r²SCAN + harmonic transition-state theory gives carbon interstitial migration in W (space group Pm-3n, cubic) (remark: this method missed its lab check on diffusivities) a log₁₀[D(100 °C)/(m² s⁻¹)] of -17.5, a log₁₀[D(400 °C)/(m² s⁻¹)] of -12.6, a log₁₀[D(800 °C)/(m² s⁻¹)] of -10.4, an apparent activation energy of the diffusion coefficient at 400 °C of 0.80 eV and a log10 of the diffusion pre-exponential factor D0 (m²/s) at 400 °C of -6.6.